First-principles data

single Pt atom on free-standing monolayer 1H-MoS2 with one S of the top layer substituted by O, landing site when arriving from above / r²SCAN+rVV10 / electrons lost by Pt according to Bader charge analysis: 0.07 e / Hirshfeld magnetic moment of Pt: 0.00 μB / total magnetic moment: 0 μB / shortest Pt–S interatomic distance: 2.18 Å / shortest Pt–Mo interatomic distance: 2.79 Å